Computed values

SevenNet-l3i5 (machine-learned potential) gives Ba4 In1 Mg1(110) (P4/mmm, tetragonal) (slab thickness = 9.0 Å) a γ_surf of 0.19 J m⁻².

r2SCAN gives La1 Ni1 Sc2(110) (P4/mmm, tetragonal) (slab thickness = 9.2 Å) a γ_surf of 0.96 J m⁻².